DFT results

monoclinic HfO2 (P21/c), Tc on Hf's site, net spin 0 μB at charge -3 and 1 μB at charge -4, in a metastable form at charge -3; HISS (remark: one charge is never the lowest (negative U); a lower electronic state was found; such values missed their lab check); classical (Franck-Condon) emission energy for radiative electron capture at charge -3: 0.87 eV; vertical photoionization energy for electron emission from charge state -4: 2.97 eV